Calculated properties

We ran MACE-MPA-0 (machine-learned potential) on SbAlP2 [#8] and found that its ΔE_f is -0.13 eV/atom. We ran r²SCAN on wurtzite Si0.5Ge0.5 [#186] and found that its ΔE_f is 0.03 eV/atom. We ran r2SCAN+rVV10 on La2Ru3Fe3Si4 [#10] (remark: doubtful: it includes the strain energy of another functional's geometry) and found that its ΔE_f is -0.50 eV/atom. We ran PBE+D3(BJ) on PbGeCO [P3m1] and found that its ΔE_f is -0.06 eV/atom. We ran DFT-LDA on YLuAl2O6 [#121] (remark: doubtful: it includes the strain energy of another functional's geometry) and found that its ΔE_f is -3.62 eV/atom. When GaAlSe3 [C2/m] is calculated with vdW-DF-C09 (remark: doubtful: it includes the strain energy of another functional's geometry), the ΔE_f is -0.70 eV/atom. When InScSi2O7 [#5] is calculated with SevenNet-0 (machine-learned potential), the ΔE_f is -2.74 eV/atom. When tetragonal praseodymium vanadate [#141] is calculated with PBE+U, the ΔE_f is -3.17 eV/atom. When aluminium arsenide is calculated with TPSS, the ΔE_f is -0.49 eV/atom. Experiment gives it a formation enthalpy of -116.3 kJ/mol (298.15 K). We ran GGA-PBEsol on Fe2Co2PtNi3 [#99] (remark: doubtful: it includes the strain energy of another functional's geometry) and found that its ΔE_f is -0.07 eV/atom. When Ca4Co4GeSi2 [Cmcm] is calculated with GGA-PBE, the ΔE_f is -0.39 eV/atom. We ran GGA-PBEsol on Co2Ag3Cu [#10] and found that its ΔE_f is 0.37 eV/atom. When CrTi2HfN4 [#10] is calculated with DFT-LDA, the ΔE_f is -1.78 eV/atom. We ran AM05 on InYAs2N4 [#115] (remark: doubtful: it includes the strain energy of another functional's geometry) and found that its ΔE_f is -0.17 eV/atom. We ran GGA-PBE on HfTaC2 [#10] and found that its ΔE_f is -0.86 eV/atom. We ran DFT-LDA on ordered CdS0.2Te0.8 [#160] and found that its ΔE_f is -0.34 eV/atom. When CaLiNiP2 [#119] is calculated with BLYP, the ΔE_f is -0.86 eV/atom. We ran GGA-PBE on Pd2InSb [#51] and found that its ΔE_f is -0.39 eV/atom. We ran GGA-PBEsol on La2NiHfO6 [P4/mmm] and found that its ΔE_f is -2.92 eV/atom. When TiSi2C2Sn [P3m1] is calculated with rVV10, the ΔE_f is 0.13 eV/atom. We ran DFT-LDA on dipalladium silicide [#194] and found that its ΔE_f is -0.58 eV/atom. Measurements on Pd2Si (P-62m) find a formation enthalpy of -240 kJ/mol (298 K). We ran SevenNet-l3i5 (machine-learned potential) on Zr7NbN8 [#12] and found that its ΔE_f is -1.62 eV/atom. When Ta2MoTiSi4 [#25] is calculated with LAK (remark: doubtful: it includes the strain energy of another functional's geometry), the ΔE_f is -0.22 eV/atom. When Na4OsN2S [#123] is calculated with SCAN (remark: doubtful: it includes the strain energy of another functional's geometry), the ΔE_f is -0.46 eV/atom.